| Formula | Space group | System | Method | Result |
|---|---|---|---|---|
| TiIrO4 | - | thin (100)-oriented layer, t_film ≈ 10 Å, surface ∥ parent {110}_tet | DFT-LDA | electronic density of states near the Fermi level (within about 0.2 eV) 0.609 states/eV per atom |
| Fe3Co2Ni | Cmmm | (100) surface, 5.7 Å film | DFT (PBEsol) | net magnetic moment μ 2.11 Bohr magnetons per atom |